Calculated properties

r2SCAN meta-GGA predicts that Ba4LaTiNb3O15 (P3m1) has a quadrupole coupling size (Ti) of 11.0 MHz and a highest NQR line (Ti) of 2.35 MHz.
r2SCAN+rVV10 predicts that KYGeCl6 (P-31c) has a quadrupole coupling size (Cl) of 10.7 MHz and a highest NQR line (Cl) of 6.05 MHz.
r2SCAN meta-GGA gives MgNiCu2 (P4/mmm) a quadrupole coupling size (Ni) of 8.71 MHz, a highest NQR line (Ni) of 4.35 MHz, a field gradient Vzz (Cu) of 3.07 ×10²¹ V/m², a field gradient's asymmetry (Cu) of 0.87, a quadrupole coupling size (Cu) of 16.3 MHz and a highest NQR line (Cu) of 9.12 MHz.
r2SCAN meta-GGA predicts that NiCuZn (Imm2) has a quadrupole coupling size (Cu) of 1.73 MHz, a highest NQR line (Cu) of 0.919 MHz, a field gradient Vzz (Zn) of 2.36 ×10²¹ V/m², a field gradient's asymmetry (Zn) of 0.05, a quadrupole coupling size (Zn) of 6.95 MHz and a highest NQR line (Zn) of 2.08 MHz.
r2SCAN meta-GGA predicts that Zr2MnAl (P4/mmm) has a quadrupole coupling size (Mn) of 11.3 MHz, a highest NQR line (Mn) of 3.40 MHz, a field gradient Vzz (Al) of -2.04 ×10²¹ V/m², a field gradient's asymmetry (Al) of 0.00, a quadrupole coupling size (Al) of 7.22 MHz and a highest NQR line (Al) of 2.17 MHz.
r2SCAN+rVV10 predicts that C16H12N2O2 (P-1) has a quadrupole coupling size (N) of 2.84 MHz and a highest NQR line (N) of 2.26 MHz.
r2SCAN+rVV10 predicts that SrSmCuTe3 (Cmcm) has a quadrupole coupling size (Cu) of 3.32 MHz and a highest NQR line (Cu) of 1.86 MHz.
r2SCAN+U predicts that BaCeTi2O5 (P4/mmm) has a quadrupole coupling size (Ti) of 16.0 MHz and a highest NQR line (Ti) of 3.43 MHz.
r2SCAN+rVV10 predicts that Mg3BiSb (P-1) has a quadrupole coupling size (Sb) of 46.2 MHz and a highest NQR line (Sb) of 13.5 MHz.
r2SCAN meta-GGA predicts that Ni2Pt5Ge (Pbam) has a quadrupole coupling size (Ge) of 35.9 MHz and a highest NQR line (Ge) of 5.87 MHz.
r2SCAN meta-GGA gives Rb2Ce(BO3)2 (R-3m) a quadrupole coupling size (O) of 3.51 MHz and a highest NQR line (O) of 0.970 MHz.
r2SCAN meta-GGA predicts that double perovskite Sr2EuSbO6 has a quadrupole coupling size (Sb) of 14.8 MHz and a highest NQR line (Sb) of 3.93 MHz.
r2SCAN meta-GGA predicts that TiCuZn (P-62m) has a quadrupole coupling size (Zn) of 7.42 MHz and a highest NQR line (Zn) of 2.22 MHz.
r2SCAN+rVV10 predicts that PaOCl (R-3m) has a quadrupole coupling size (Cl) of 0.728 MHz and a highest NQR line (Cl) of 0.375 MHz.
r2SCAN+rVV10 gives C16H12FIO3S (P-1) a quadrupole coupling size (I) of 1762 MHz, a highest NQR line (I) of 529 MHz, a field gradient Vzz (F) of 27.2 ×10²¹ V/m² and a field gradient's asymmetry (F) of 0.21.
r2SCAN meta-GGA predicts that ScAlSi (P-62m) has a quadrupole coupling size (Al) of 1.79 MHz and a highest NQR line (Al) of 0.536 MHz.